HSE06 gives monoclinic (P21/c) Hf0.5Zr0.5O2 with Nb on 6.25% of the cation sites and N on 3.12% of the anion sites (stress-free, one quasi-random Hf15Zr15Nb2O62N2 cell) a mean static permittivity (at fixed strain) of 18.8, a lowest principal static permittivity (at fixed strain) of 15.8, a middle principal static permittivity (at fixed strain) of 19.6 and a highest principal static permittivity (at fixed strain) of 21.1. harmonic transition-state theory on RPBE//rev-vdW-DF2 predicts that *Mo(NH)F + *H → *Mo(NH) + *HF over Mo/N-terminated β-phase Mo2N(001) (remark: the program warned about an electronic state; the barrier may be far too high, as the path may not begin at the reactant's lowest pose) has a log10 of the backward rate constant in s⁻¹ (300 °C, per site at unit coverages) of 11.3. LAK ΔSCF on r2SCAN geometries gives an In atom (with a share of the trapped electrons; neighbours O at 2.19 and 2.36 Å; nearest metal Zn at 3.13 Å; 3.46 Å from the defect) at interstitial H (charge -1; as a hydroxyl; nearest metals Zn at 2.4 Å, Ga at 2.7 Å, In at 2.8 Å, In at 2.9 Å and Zn at 3.3 Å) in amorphous InGaZnO4 (remark: not checked against measurements; a learned potential made the glass; metals trap two of the electrons, and in HSE06 such forms are almost never as stable as charge +1; includes a lasting rearrangement of the glass; without the cell's charged background, about 0.2 eV higher per unit of positive charge) a core-level In 3d binding-energy shift (relative to its element's mean in the defect-free film) of -0.23 eV. RPBE predicts that H2S adsorbed on bare Ir(111) (coverage 0.98 per nm², intact) (remark: at best metastable, as a reacted form is lower in r2SCAN+rVV10) has a shortest bond from adsorbate S to surface Ir of 2.36 Å. harmonic transition-state theory on rev-vdW-DF2 gives the reaction Ru(dmbd)* → Ru(CH3C(CH)C(CH2)CH3)* + H* on Ru(10-15) (dmbd: 2,3-dimethylbutadiene) (remark: this method missed its lab check on barriers) a log10 of the forward rate constant in s⁻¹ (200 °C) of 7.5, a log10 of the forward rate constant in s⁻¹ (300 °C) of 8.6, a log10 of the forward rate constant in s⁻¹ (400 °C) of 9.3 and a log10 of the backward rate constant in s⁻¹ (300 °C, per site at unit coverages) of 6.4. PBEsol predicts that a 2-atom W cluster on monolayer 1T-HfS2 (unreacted with the surface) (remark: the same calculation in r2SCAN+rVV10 missed its lab check; rests on an intact structure that is metastable against reacting with the surface) has an energy of the heaped or upright form less the flat-lying form of 1.06 eV. HSE06 on r2SCAN geometries gives an O atom (bonded to 3 Ga; 2.96 Å from the defect) (the lower in coupling of 2 such) at an O vacancy (charge 0; the missing O was bonded to 3 Ga; nearest metals Ga at 1.2 Å, Ga at 1.9 Å, Ga at 2.5 Å, Ga at 3.3 Å and Ga at 3.4 Å) in amorphous Ga2O3 (remark: such values missed their lab check; a learned potential made the glass; includes a lasting rearrangement of the glass) a quadrupole coupling C_Q of ¹⁷O of 5.47 MHz. r2SCAN+rVV10 gives the etch step *MoCl2 + *Cl → MoCl3(g) (the Mo is an adatom, and takes Cl from the terrace) on Mo(110) with 5.4 Cl/nm² on the terrace (1.12 nm² cell) (remark: not checked against measurements; a structure isn't fully relaxed; the open-shell product is less sure) a desorption energy of the gaseous product of 4.32 eV. ωB97M-V//ωB97X-D3(BJ) gives gaseous WH (name: tungsten monohydride) a ground-state spin multiplicity of 6. transition-state theory on optB88-vdW//r2SCAN+rVV10 predicts that the reaction HCOOH → O2CH* + H* (by O-H scission, opening one of the surface's Si-N bonds) on amorphous Si3N4 film surface with NH2 and NH site densities of 4.3 and 4.3 nm⁻², respectively (1.16 nm² cell, gas at 10 Pa) (remark: r2SCAN+rVV10 missed its lab check on sticking probabilities; its edge-sharing tetrahedra may be unusually reactive; one patch of a glass that a learned potential made; the product can fall back, so it assumes a further step that takes 1 s; the saddle may be that of another motion; the slab has a lower form; with estimated vibrations) has a log10 of the net rate per site in s⁻¹, ignoring competing reactions (150 °C) of -2.4, a log10 of the net rate per site in s⁻¹, ignoring competing reactions (250 °C) of -4.5, a log10 of the net rate per site in s⁻¹, ignoring competing reactions (350 °C) of -5.8 and a log10 of the net rate per site in s⁻¹, ignoring competing reactions (450 °C) of -6.9. LAK on r2SCAN geometries predicts that an O vacancy (charge +1; the missing O was bonded to 1 In and 2 Ga; nearest metals Ga at 1.7 Å, In at 1.8 Å, Ga at 2.8 Å, Zn at 3.3 Å and Ga at 3.4 Å) in In-Ga-Zn oxide (amorphous, 1:2:1 metal atomic ratio) (remark: not checked against measurements; a learned potential made the glass; this form is never the stable one in HSE06) has a standard deviation of the whole ESR pattern from In, Ga and H hyperfine splittings of 225.8 mT, a standard deviation of the whole ESR pattern from In, Ga and H hyperfine splittings (without the nucleus that adds most) of 47.9 mT and a participation ratio of the spin (as a share of a cell of about 170 atoms) of 0.049. r2SCAN+rVV10 predicts that an inhibitor layer of N,N-dimethylaniline (bound by PhNMe2 → C8H10N* + ½ H2) on clean W(110) (1.48 nm² cell, 0.7 molecules per nm²) has a work function of 3.83 eV. HSE06-D3(BJ)//r2SCAN+rVV10 predicts that (cyclopentadienyl)tris(dimethylamido)hafnium adsorbed on a full inhibitor layer of 1,2,4-triazole (bound by triazole + OH* → C2H2N3* + H2O; 3.4 per nm²), less one molecule per cell, on amorphous SiO2 with 4.1 OH per nm² (1.45 nm² cell) (remark: not checked against measurements; one patch of a glass that a learned potential made; the slab has a lower form) has a molecular adsorption energy (negative if bound) of -0.98 eV. r2SCAN gives CsCl-structured OsAl(110) with 1 N adatom/cell (102 Å² surface cell) (remark: the bare face reconstructs in this cell) a mean Al-N bond length between added atoms and the substrate of 1.99 Å and a mean Os-N bond length between added atoms and the substrate of 1.88 Å. RPBE//rev-vdW-DF2 predicts that the reaction cyclo[CH(CH2CH3)CH2CH2CH2CH2]* → cyclo[C(CH2CH3)CH2CH2CH2CH2]* + H* on Co(0001) (remark: the reactant is unbound in this method, so this means little) has an activation barrier from the adsorbed reactant of 1.65 eV. PBEsol on HSE06 geometries predicts that a vacancy of Si in ZrSiO4 [I41/amd] (charge -1, spin 1/2, about C1 symmetry, nucleus: Zr with 8 O at 1.95 to 2.37 Å, 4.3 Å from the atom with the most spin) (remark: the state is in doubt) has a quadrupole coupling eQVzz/h of ⁹¹Zr of -44.2 MHz and a net spin on the atom (in its Voronoi cell) of 0.004 electrons. r2SCAN predicts that hexagonal Laves phase ScRu2 has a lattice constant a of 5.0948 Å and a lattice constant c of 8.611 Å. Measurements on ScRu2 (P63/mmc) find a = 5.195, c = 8.525 Å (MgZn2 type (C14)). r2SCAN gives Mn at the coincidence interface between Cu(111) and bcc Ta(110) (substituting on the most compressed Cu site, one solute atom per 0.78 nm², matched at 14:10 surface cells, rotated by 10.2°, Ta strained by 3.1% and -2.7%) (remark: not checked against measurements; an idealized interface, with no sites tried inside the Ta) a segregation energy from a substitutional site in bulk Cu (negative if bound) of 0.06 eV. harmonic transition-state theory on RPBE//rev-vdW-DF2 predicts that decomposition of adsorbed CHC to adsorbed CH and adsorbed atomic carbon on Al/Sc-terminated Al3Sc(111) (remark: an adsorbed atom has sunk below the surface) has a log10 of the backward rate constant in s⁻¹ (300 °C, per site at unit coverages) of 1.1. r2SCAN+rVV10 gives benzene adsorbed on TiN(111), with a full layer of O in the places of the next N, and H on one O in three (coverage 1.08 per nm², intact) (remark: not checked against measurements; an idealized termination) an adsorption energy (negative if bound) of -0.55 eV. HSE06 gives a nearest-neighbor H_i–N_O pair in cassiterite (SnO2) (in its lowest form at each charge) (remark: not checked against measurements) a change in formation energy at a hydrostatic volume change of -1.5% (charge 0) of 71 meV, a change in formation energy at a hydrostatic volume change of +1.5% (charge 0) of -68 meV, a change in formation energy at -2% biaxial strain in the (001) plane (charge 0) of 143 meV, a change in formation energy at +2% biaxial strain in the (001) plane (charge 0) of -122 meV, a change in formation energy at -1% strain under uniaxial stress along [100] in the most favourable orientation (charge 0) of -11 meV and a change in formation energy at +1% strain under uniaxial stress along [100] in the most favourable orientation (charge 0) of -38 meV. r2SCAN predicts that the recoil ejection of H from the surface of (111)-oriented copper with 4.6 × 10¹⁴ hydrogen atoms/cm² added to its bare surface (kick along the outward normal to the H atom, which has 3 H-Cu bonds to the surface and is outermost, 0.66 nm² cell at 0 K) (remark: this method missed its lab check on differences between elements' cohesive energies) has a frozen-atom removal energy (to take neutral H far away with every atom frozen) of 2.70 eV. r2SCAN gives an O atom (bonded to 2 In and 2 Zn at 1.95 to 2.21 Å) in In-Ga-Zn oxide (amorphous, 1:1:2 metal atomic ratio) (defect-free, quenched sample 6) (remark: such values missed their lab check; a learned potential made the glass) a quadrupole coupling C_Q of ¹⁷O of 2.33 MHz and a field-gradient asymmetry η of 0.28. ωB97M(2)//PBE0-D3(BJ) gives the gas-phase reaction SnH3(NCO) → SnH2 + HNCO (remark: not checked against measurements) an activation enthalpy at 298 K (one step) of 223.5 kJ/mol. r2SCAN+rVV10//rev-vdW-DF2 predicts that Co(CH2CHCH2)(CO)3* → Co(CH2CHCH2)(CO)2* + CO* on Co/Si-terminated CoSi(100) (remark: the same calculation in rev-vdW-DF2 missed its lab check; the slab's lower magnetic state isn't used) has an energy of the transition state relative to the gas-phase reactant of -1.93 eV. r2SCAN on r2SCAN+rVV10 geometries gives a C atom (in C4F3; bonded to 2 C, and to Si and Ti of the surface) of reacted hexafluorobutadiene (split into C4F3 (on Si and Ti) and 3 × F (on Ti)) on clean (001) face of TiSi2 in the C54 structure (coverage 0.64 per nm²) (remark: the thin slab distorts; the surface is metastable, as it has a lower form; other products may be lower) a Bader charge of C (ground state) of -0.68 e, a Bader charge of C (with the core hole, counting its charge) of -1.58 e and an adsorbate's gain of Bader electrons with the core hole (which overstates the charge transfer) of 0.87. r2SCAN+rVV10 gives the reaction Si-C + NH3 → Si-NH2 + H-C of one molecule with one Si-C bond in amorphous SiBCN with 8% H (modelled as Si28B24N54C8H10) (at one 1.88 Å bond picked as typical, with the attacked Si bonded to 3 N and 1 C, and the leaving C to 1 B and 3 Si at angles of 77°, 99° and 115° to the bond) (remark: the glass is a bond-switching model; other bonds change too; this glass's gap and easiest reactions may be those of defects; counted from a lower form of the glass) a zero-point correction to the energy of the molecule beside the bond before it reacts (relative to the free gas and the empty glass) of 0.17 eV. optB88-vdW on rev-vdW-DF2 geometries gives an ordered monolayer of the thiol C12H10S (R-SH → RS* + H*, R = biphenyl-4-yl, H* on a surface anion) on pristine anatase TiO2(101) (remark: not checked against measurements; a small difference, which magnifies errors; at one density or more, protons moved, so the layer isn't quite the equation's product) a reaction energy per added molecule (on going from 2.58 to 3.45 per nm², negative if favourable) of -1.4 eV and a reaction energy per added molecule (on going from 3.45 to 5.17 per nm², negative if favourable) of -0.3 eV. PBE0-D3(BJ) predicts that the gas-phase reaction SiH3(NEtMe) → SiH4 + MeN=CHMe (remark: not checked against measurements) has a reaction enthalpy at 298 K of 121.7 kJ/mol and a reaction entropy at 298 K and 1 bar of 138 J/(mol K). HSE06 predicts that C_i in sapphire (Al2O3) (charge +1, spin 1/2, about C1 symmetry, nucleus: Al with 6 O at 1.84 to 2.03 Å, 2.5 Å from the atom with the most spin) (remark: this charge is never the stable one; the isotropic part lacks core polarization) has an isotropic ²⁷Al hyperfine coupling a of 18.1 MHz and an axial ²⁷Al hyperfine coupling b (A∥ = a + 2b) of 1.44 MHz. DD-RSH-CAM predicts that P on O's site in ZrO2 [P42/nmc] (remark: a further charge may be stable; this method missed its lab check) has a highest stable charge of 7 e and a lowest stable charge of -1 e. LAK on r2SCAN geometries gives an O vacancy (charge +1; the missing O was bonded to 3 In; nearest metals In at 1.5 Å, In at 1.9 Å, In at 3.4 Å, Zn at 3.5 Å and In at 3.5 Å) in amorphous In-Zn oxide (In:Zn = 2:1) (remark: not checked against measurements; a learned potential made the glass; it may ionize in a larger cell; this form is never the stable one in HSE06) a standard deviation of the whole ESR pattern from In, Ga and H hyperfine splittings of 249.4 mT, a standard deviation of the whole ESR pattern from In, Ga and H hyperfine splittings (without the nucleus that adds most) of 83.4 mT and a participation ratio of the spin (as a share of a cell of about 170 atoms) of 0.062.